Calculations on AgP2 (P21/c) with r2SCAN+rVV10 yield a formation energy of -0.04 eV/atom. Measurements on AgP2 (P21/c) find a formation enthalpy of -44.3 kJ/mol, or -0.153 eV/atom. Calculations on a (21-30) slab of hexagonal Sn4In (P6/mmm, #191) with DFT-PBEsol yield a work function of 4.11 eV.